DFT (PBE) predicts that MgZnO2 [P3m1] (+1% biaxial strain in the (0001) plane) has a strain component in the direction normal to (0001) of -1.065 %.